First-principles data

[DFT (r2SCAN)] monoclinic BaAg2SiTe2S2 [C2]: electronic band gap at the r2SCAN level without SOC = 1.03 eV
[DFT (r2SCAN)] trigonal BaNbSbO6 [P-31c]: electronic band gap at the r2SCAN level without SOC = 3.15 eV